DFT results

Pt5ScSi [P4/mmm] by GGA-PBEsol → single-crystal elastic constant C33 351.5 GPa, single-crystal elastic constant C44 94.39 GPa, Voigt-Reuss-Hill Poisson ratio ν_VRH 0.313, polycrystalline longitudinal sound velocity 4.718 km s⁻¹, transverse elastic wave velocity in the polycrystal 2.459 km s⁻¹, elastic Debye temperature θD 329.3 K
CuNi2Ti [I-4m2] by SevenNet-l3i5 (machine-learned potential) → bulk elastic modulus 173 GPa